First-principles data

[LDA] CuSr2I6 (C2/m): average DOS within approximately ±0.2 eV of the Fermi level = 0.760 states/eV per atom, largest local magnetic moment (spin contribution) = 0.001 Bohr magnetons
[r2SCAN] AgZr3 (Pm-3n): average DOS within approximately ±0.2 eV of the Fermi level = 1.224 states/eV per atom
[PBEsol] Ir2EuBaGe6 (Amm2): average DOS within approximately ±0.2 eV of the Fermi level = 0.693 states/eV per atom, spin polarization P close to the Fermi level = 49.03 %, G_H = 48.68 GPa, polycrystalline Young's modulus (Hill) = 125.4 GPa, largest local magnetic moment (spin contribution) = 6.718 Bohr magnetons, Poisson's ratio ν_H in the Hill approximation = 0.288
[HSE06] ZnAuPt2 (Pmm2), in the Pt2CuZn lattice: average DOS within approximately ±0.2 eV of the Fermi level = 0.291 states/eV per atom, mean carrier speed at the Fermi energy = 8.983 10⁵ m/s
[r2SCAN] ZnErAsO (R-3m), in the LaZnAsO lattice: average DOS within approximately ±0.2 eV of the Fermi level = 1.388 states/eV per atom, spin polarization P close to the Fermi level = -95.03 %, largest local magnetic moment (spin contribution) = 2.837 Bohr magnetons
[LDA] Ba2CrTeO6 (Fm-3m): average DOS within approximately ±0.2 eV of the Fermi level = 0.351 states/eV per atom, spin polarization P close to the Fermi level = 46.52 %, largest local magnetic moment (spin contribution) = 2.951 Bohr magnetons
[HSE06] Ca3GaO (Pm-3m): average DOS within approximately ±0.2 eV of the Fermi level = 0.526 states/eV per atom
[HSE06] Li4CuSi (P4/mmm), on the lattice of Au4CuSi: average DOS within approximately ±0.2 eV of the Fermi level = 0.313 states/eV per atom
[vdW-DF-C09] GeSi3 (R-3), under biaxial strain of -0.5% in the (0001) plane: average DOS within approximately ±0.2 eV of the Fermi level = 0.098 states/eV per atom
[PBEsol] D022 vanadium trialuminide, uniaxially strained by +1.6% along [100]: average DOS within approximately ±0.2 eV of the Fermi level = 0.255 states/eV per atom, mean carrier speed at the Fermi energy = 1.993 10⁵ m/s, energy difference ΔE with respect to the unstrained lattice = 2.202 meV atom⁻¹, uniaxial stress σ (positive in tension) = 3.045 GPa
[HISS] T′-lanthanum copper oxide: average DOS within approximately ±0.2 eV of the Fermi level = 0.081 states/eV per atom
[LDA] Rh2TiNb3 (P4mm): average DOS within approximately ±0.2 eV of the Fermi level = 0.944 states/eV per atom
[HSE06] GaTaP (P4/nmm), in the TaSiP lattice: average DOS within approximately ±0.2 eV of the Fermi level = 0.281 states/eV per atom
[AM05] full-Heusler Pd2LiSi: average DOS within approximately ±0.2 eV of the Fermi level = 0.421 states/eV per atom, mean carrier speed at the Fermi energy = 7.567 10⁵ m/s
[r2SCAN] SnZnTi2 (P4/mmm): average DOS within approximately ±0.2 eV of the Fermi level = 0.679 states/eV per atom, mean carrier speed at the Fermi energy = 3.981 10⁵ m/s
[PBEsol] WCu2Ag (P4/mmm): average DOS within approximately ±0.2 eV of the Fermi level = 0.552 states/eV per atom, mean carrier speed at the Fermi energy = 4.898 10⁵ m/s, G_H = 63.07 GPa, polycrystalline Young's modulus (Hill) = 169.8 GPa, C11 = 316.5 GPa, C12 = 120.5 GPa
[HSE06] MgTiAuCu (F-43m): average DOS within approximately ±0.2 eV of the Fermi level = 0.380 states/eV per atom, mean carrier speed at the Fermi energy = 5.009 10⁵ m/s
[LDA] Al4Pt5W (P4/mmm): average DOS within approximately ±0.2 eV of the Fermi level = 0.531 states/eV per atom
[vdW-DF3-opt1] Ti2HfGa5 (I4mm): average DOS within approximately ±0.2 eV of the Fermi level = 0.547 states/eV per atom
[r2SCAN] NbTiC2 (R3m): average DOS within approximately ±0.2 eV of the Fermi level = 0.465 states/eV per atom, mean carrier speed at the Fermi energy = 3.293 10⁵ m/s
[HSE03+SOC] NbTa2Si (Ama2), under biaxial strain of -0.5% in the (010) plane: average DOS within approximately ±0.2 eV of the Fermi level = 0.898 states/eV per atom, energy difference ΔE with respect to the unstrained lattice = 0.784 meV atom⁻¹, mean in-plane stress σ_∥ (positive = tensile) = -1.487 GPa
[optB88-vdW] RhMoWTa (P4mm): average DOS within approximately ±0.2 eV of the Fermi level = 0.953 states/eV per atom, mean carrier speed at the Fermi energy = 3.341 10⁵ m/s
[optPBE-vdW] Pb2FeNaO6 (R3): average DOS within approximately ±0.2 eV of the Fermi level = 0.483 states/eV per atom, spin polarization P close to the Fermi level = -40.38 %, largest local magnetic moment (spin contribution) = 1.651 Bohr magnetons
[PBEsol] RuPt (R-3m), in the PtCu lattice: average DOS within approximately ±0.2 eV of the Fermi level = 1.181 states/eV per atom, mean carrier speed at the Fermi energy = 5.214 10⁵ m/s, Drude ħω_p (rms average over x, y and z) = 8.915 eV, free-carrier plasma energy in the ab plane = 8.784 eV, ħω_p,c = 9.172 eV, direction-averaged ρλ = 3.925 10⁻¹⁶ Ω m²
[SCAN+rVV10] Nb2V (I4/mmm), in the VMo2 lattice: average DOS within approximately ±0.2 eV of the Fermi level = 1.323 states/eV per atom, mean carrier speed at the Fermi energy = 4.625 10⁵ m/s
[TPSS] Mo2NbTaC2 (P3m1): average DOS within approximately ±0.2 eV of the Fermi level = 0.365 states/eV per atom
[HSE06] ZrTiSb (I4mm): average DOS within approximately ±0.2 eV of the Fermi level = 0.781 states/eV per atom, mean carrier speed at the Fermi energy = 2.653 10⁵ m/s
[r2SCAN+SOC] LaAg2Pt3 (Cmmm), on the lattice of LaRh2Pt3: average DOS within approximately ±0.2 eV of the Fermi level = 0.433 states/eV per atom
[HSE06] NiRuSrO6 (P312) (remark: doubtful: the run may have ended in a false, metastable or unconverged electronic or spin state): average DOS within approximately ±0.2 eV of the Fermi level = 0.260 states/eV per atom
[LDA] Au3Ag2 (C2/m), +1.2% biaxial strain in the (001) plane: average DOS within approximately ±0.2 eV of the Fermi level = 0.258 states/eV per atom
[r2SCAN] In2K (Imma): average DOS within approximately ±0.2 eV of the Fermi level = 0.566 states/eV per atom
[OFR2] Ag3CaB (P-6m2): average DOS within approximately ±0.2 eV of the Fermi level = 0.394 states/eV per atom